Computed values

| Compound | Symmetry | Case | Functional | Remark | Formation energy from the elements [eV per atom] |
|---|---|---|---|---|---|
| VCoNiSi3 | R3m | - | RPA@r2SCAN | - | -0.33 |
| cobalt monoselenide (CoSe) | - | sheet | SevenNet-0 (machine-learned potential) | doubtful: it includes the strain energy of another functional's geometry | -0.26 |
| GaInY2C2O2 | P3m1 | m/n superlattice, m = 1, n = 1 | SCAN | doubtful: it includes the strain energy of another functional's geometry | -1.44 |
| Ti4AlGaO2 | P-6m2 | 1 + 1 superlattice | SevenNet-0 (machine-learned potential) | - | -1.40 |
| Mn2WCrO8 | C2/m | m/n superlattice, m = 2, n = 2 | PBEsol | - | -1.82 |
| TiTaNbCo | F-43m | - | r²SCAN | - | -0.01 |
| VNiGe | P-6m2 | - | PBEsol | - | -0.33 |
| PbAg2Se3 | Cmc2_1 | - | PBEsol | - | -0.07 |
| Al2MgSe4 | P-42m | - | PBEsol | - | -0.93 |
| InNi4Sb | F-43m | - | vdW-DF-cx | - | 0.07 |
| BiRh2SbS2 | P2_1 | m/n superlattice, m = 2, n = 2 | rSCAN | doubtful: it includes the strain energy of another functional's geometry | -0.57 |
| half-Heusler PtYbSb | - | - | LAK | - | -1.10 |